crystal	symmetry	functional	result
HSe	P4₁2₁2, No. 92	LDA	elastic constant C13 15.38 GPa; elastic constant C33 30.34 GPa; elastic constant C44 22.22 GPa; Poisson's ratio (Hill average) 0.249
ScBiSe2Te	R3m	LDA	elastic constant C13 27.28 GPa; elastic constant C33 66.32 GPa; elastic constant C44 27.46 GPa; Poisson's ratio (Hill average) 0.254
NiCu₂Hg	P4/mmm, No. 123	LDA	elastic constant C13 147.0 GPa; elastic constant C33 230.5 GPa; elastic constant C44 82.65 GPa; Poisson's ratio (Hill average) 0.340; longitudinal speed of sound in a polycrystal 4.554 km/s; transverse speed of sound in a polycrystal 2.243 km/s
TaNbCN	P3m1, No. 156	GGA-PBE	elastic constant C13 166.4 GPa; elastic constant C33 617.0 GPa; elastic constant C44 116.0 GPa
InAlN2	P3m1	r²SCAN	elastic constant C13 101.2 GPa; elastic constant C33 337.5 GPa; elastic constant C44 64.07 GPa; Poisson's ratio (Hill average) 0.297; Vickers hardness (empirical estimate) 11.86 GPa; longitudinal speed of sound in a polycrystal 7.069 km/s
MgBeZn₂S₄	R3m, No. 160	GGA-PBEsol	elastic constant C13 45.67 GPa; elastic constant C33 148.6 GPa; elastic constant C44 23.87 GPa
ordered ZnSe₀.₅Te₀.₅	P3m1, No. 156	GGA-PBEsol	elastic constant C13 32.65 GPa; elastic constant C33 111.9 GPa; elastic constant C44 20.98 GPa
ZnFe₂HfO₆	R3, No. 146	GGA-PBE	elastic constant C13 102.7 GPa; elastic constant C33 223.1 GPa; elastic constant C44 41.03 GPa; largest spin moment on one atom 3.516 μB; Poisson's ratio (Hill average) 0.355; longitudinal speed of sound in a polycrystal 5.834 km/s
WS₂	P6₃/mmc, No. 194	PBE+D3(BJ)	elastic constant C13 10.64 GPa; elastic constant C33 66.43 GPa; elastic constant C44 21.80 GPa; Poisson's ratio (Hill average) 0.199
ordered Al₀.₂₅Ga₀.₇₅Sb₀.₂₅P₀.₇₅	R3m, No. 160	GGA-PBEsol	elastic constant C13 36.61 GPa; elastic constant C33 146.7 GPa; elastic constant C44 38.71 GPa; Poisson's ratio (Hill average) 0.254; Vickers hardness (empirical estimate) 6.594 GPa; longitudinal speed of sound in a polycrystal 5.598 km/s
HfVN₂	P-6m2, No. 187	GGA-PBE	elastic constant C13 146.6 GPa; elastic constant C33 578.0 GPa; elastic constant C44 106.9 GPa; Poisson's ratio (Hill average) 0.280; longitudinal speed of sound in a polycrystal 6.603 km/s; transverse speed of sound in a polycrystal 3.652 km/s
1T-HfTe₂	P-3m1, No. 164	optB88-vdW	elastic constant C13 15.63 GPa; elastic constant C33 40.07 GPa; elastic constant C44 15.53 GPa; Poisson's ratio (Hill average) 0.233
NaAgCl₂	P4/mmm, No. 123	GGA-PBE	elastic constant C13 23.26 GPa; elastic constant C33 53.18 GPa; elastic constant C44 9.92 GPa; Poisson's ratio (Hill average) 0.346; longitudinal speed of sound in a polycrystal 3.577 km/s; transverse speed of sound in a polycrystal 1.737 km/s
LiCu2Zn	P4/mmm	GGA-PBE	elastic constant C13 73.80 GPa; elastic constant C33 106.0 GPa; elastic constant C44 58.49 GPa; Poisson's ratio (Hill average) 0.316; longitudinal speed of sound in a polycrystal 4.459 km/s; transverse speed of sound in a polycrystal 2.312 km/s
Al₄Sb₃Bi	P-4m2, No. 115	PBE+D4	elastic constant C13 37.96 GPa; elastic constant C33 76.86 GPa; elastic constant C44 37.01 GPa; Poisson's ratio (Hill average) 0.262; longitudinal speed of sound in a polycrystal 4.371 km/s; transverse speed of sound in a polycrystal 2.484 km/s
Ba3SeTe2	P-6m2	GGA-PBEsol	elastic constant C13 22.18 GPa; elastic constant C33 65.46 GPa; elastic constant C44 21.05 GPa